Simulation summary

1. bixbyite Y2O3, H–N complex (H_i–N_O), charge -1, spin 1/2, about C1 symmetry, nucleus: Y with 6 O at 2.24 to 2.39 Å, 3.75 Å from the atom with the most spin: r2SCAN on HSE06 geometries (remark: hardly checked against measurements for such a metal; this charge is never the stable one; the orbital term is left out, and may be large; the isotropic part lacks core polarization) isotropic HFCC of ⁸⁹Y -24.1 MHz, axial component b of the ⁸⁹Y hyperfine tensor (where A∥ = a + 2b) -3.13 MHz